Computed values

[BLYP] (311)-oriented cubic LiCd surface in Fd3̄m, #227, slab thickness = 7.8 Å: density of states N(E) averaged over approximately EF ± 0.2 eV = 0.377 states/eV per atom
[LDA] (110)-oriented beta1-Cu₃Al surface in Fm3̄m, #225, slab thickness = 6.2 Å: density of states N(E) averaged over approximately EF ± 0.2 eV = 0.329 states/eV per atom
[PBE] orthorhombic PdAuSn₈ in C222, #21: density of states N(E) averaged over approximately EF ± 0.2 eV = 0.418 states/eV per atom
[r2SCAN+rVV10] monoclinic HfTaSe₄ in P2/m, #10: density of states N(E) averaged over approximately EF ± 0.2 eV = 0.334 states/eV per atom
[PBE] trigonal Ti₂CN in P3̄m1, #164: density of states N(E) averaged over approximately EF ± 0.2 eV = 0.425 states/eV per atom, Fermi velocity averaged over the Fermi surface = 3.738 10⁵ m/s
[r2SCAN] (010)-oriented orthorhombic TiCoNi₂Al₂ surface in Amm2, #38, slab thickness = 8.1 Å: density of states N(E) averaged over approximately EF ± 0.2 eV = 0.717 states/eV per atom
[r2SCAN] (112̄0)-oriented hexagonal TaNbC₂ surface in P6̄m2, #187, slab thickness = 7.3 Å: density of states N(E) averaged over approximately EF ± 0.2 eV = 0.449 states/eV per atom
[PW91] (110)-oriented tetragonal FePtGa₂ surface in P4/mmm, #123, slab thickness = 10.5 Å (remark: doubtful): density of states N(E) averaged over approximately EF ± 0.2 eV = 0.686 states/eV per atom
[revPBE] NiSi, (001) film, about 11 Å thick, with Pd for the outermost Ni: density of states N(E) averaged over approximately EF ± 0.2 eV = 0.359 states/eV per atom
[PBE] (010)-oriented orthorhombic V₃Mn surface in Cmmm, #65, slab thickness = 6.4 Å (remark: doubtful): density of states N(E) averaged over approximately EF ± 0.2 eV = 1.446 states/eV per atom
[RPBE] Cu in Fm-3m, (111) surface, 6.2 Å film (remark: doubtful): density of states N(E) averaged over approximately EF ± 0.2 eV = 0.344 states/eV per atom
[LDA] (101̄0)-oriented hexagonal Ta₅NbN₆ surface in P6̄2m, #189, slab thickness = 13.5 Å: density of states N(E) averaged over approximately EF ± 0.2 eV = 0.398 states/eV per atom
[RPBE] NbW2 in Cmmm, (010) surface, 6.8 Å film: density of states N(E) averaged over approximately EF ± 0.2 eV = 0.924 states/eV per atom
[rev-vdW-DF2] FeB-type titanium monosilicide: density of states N(E) averaged over approximately EF ± 0.2 eV = 0.310 states/eV per atom
[PW91] TaW, thin film exposing the (010) face, ~9 Å thick ({110} of the parent cubic lattice), outermost Ta replaced by Nb: density of states N(E) averaged over approximately EF ± 0.2 eV = 0.793 states/eV per atom
[PBE] (010)-oriented monoclinic NaY₂ScS₄ surface in C2/m, #12, slab thickness = 9.7 Å: density of states N(E) averaged over approximately EF ± 0.2 eV = 0.438 states/eV per atom
[PBE] (001)-oriented orthorhombic molybdenum digermanide surface, slab thickness = 17.1 Å: density of states N(E) averaged over approximately EF ± 0.2 eV = 0.308 states/eV per atom
[WC] orthorhombic PtAgCu₂ in Pmm2, #25: density of states N(E) averaged over approximately EF ± 0.2 eV = 0.353 states/eV per atom, Fermi velocity averaged over the Fermi surface = 6.926 10⁵ m/s
[PBE] (001)-oriented monoclinic TaW₆ surface in C2/m, #12, slab thickness = 7.0 Å: density of states N(E) averaged over approximately EF ± 0.2 eV = 0.762 states/eV per atom
[PW91] rock-salt HfN in Fm-3m, (001) surface, 9.1 Å film: density of states N(E) averaged over approximately EF ± 0.2 eV = 0.445 states/eV per atom
[LDA] vulcanite cupric telluride in Pmmn, #59, 2D form, 2-layer-thick film: density of states N(E) averaged over approximately EF ± 0.2 eV = 0.371 states/eV per atom
[optB88-vdW] (001)-oriented rock-salt manganous oxide surface, slab thickness = 4.3 Å (remark: not the ground state): density of states N(E) averaged over approximately EF ± 0.2 eV = 0.268 states/eV per atom, electron spin polarization in an energy window around EF = 7.51 %, max. atomic spin moment ms = 4.580 μB
[PBEsol] (112̄0)-oriented rhombohedral PdZn surface in R3̄m, #166, slab thickness = 4.2 Å: density of states N(E) averaged over approximately EF ± 0.2 eV = 0.410 states/eV per atom
[PBE] PtNiGeSi in Pmc21, (010) surface, 5.9 Å film: density of states N(E) averaged over approximately EF ± 0.2 eV = 0.620 states/eV per atom